Calculated properties

* Ta2O5 (Pmm2), under biaxial strain of -3% in the (001) plane: PBE harmonic mean of the directional hole effective masses 2.004 m_e, strain-induced change in total energy 26.38 meV/atom, mean in-plane stress σ_∥ (positive = tensile) -10.80 GPa
* Na6Cl5Br (Cmmm), under biaxial strain of -1% in the (010) plane: r2SCAN harmonic mean of the directional hole effective masses 1.398 m_e